First-principles data

According to DFT (r2SCAN), the neutral tellurium vacancy in monoclinic CdInGaSe₂Te₂ (space group C2) (relative to the pure elements, supercell of 35 atoms) has a ΔEf of 2.19 eV.